Calculated properties

Fr<sub>2</sub>NaAcCl<sub>6</sub> (Fm-3m, #225); r2SCAN+rVV10; theoretical E<sub>gap</sub> 5.6 eV
Y<sub>5</sub>Sb<sub>3</sub>F (P6<sub>3</sub>/mcm, #193); r2SCAN meta-GGA; average net Bader charge per Y atom 1.42 e; average net Bader charge per Sb atom -2.06 e; average net Bader charge per F atom -0.91 e
BaPbCr<sub>2</sub>O<sub>8</sub> (C2/m, #12); r2SCAN meta-GGA; theoretical direct band gap 2.62 eV; theoretical energy gap including spin-orbit interaction 2.37 eV
K<sub>5</sub>PoO<sub>6</sub> (C2/m, #12); HSE06 hybrid DFT; maximum absolute local magnetic moment on O (atomic-sphere integration) 0.29 μB
GeSiON<sub>2</sub> (P2<sub>1</sub>, #4); r2SCAN meta-GGA; elastic constant C<sub>11</sub> 218 GPa; elastic constant C<sub>12</sub> 38.4 GPa; elastic constant C<sub>13</sub> 66.6 GPa; elastic constant C<sub>22</sub> 292 GPa; elastic constant C<sub>23</sub> 20.9 GPa; elastic constant C<sub>33</sub> 184 GPa
elpasolite Cs<sub>2</sub>NaYF<sub>6</sub> (Fm-3m, #225); r2SCAN shifted to the HSE06 gap; E<sub>onset</sub> (direct absorption, α = 10/μm) 10.20 eV; 589 nm absorption coefficient due to k-conserving transitions 0.00 per μm; limiting efficiency of a 0.5-micrometre-thick solar cell based on the direct absorption spectrum 0.0 %
Cu<sub>4</sub>GaSn (Cmcm, #63); r2SCAN meta-GGA; elastic constant C<sub>44</sub> 22.6 GPa; elastic constant C<sub>55</sub> 66.8 GPa; elastic constant C<sub>66</sub> 57.2 GPa
C<sub>10</sub>H<sub>4</sub>Cl<sub>8</sub>N<sub>2</sub>Zn (P4<sub>2</sub>nm, #102); r2SCAN+rVV10; ΔE<sub>f</sub> -0.2 eV atom⁻¹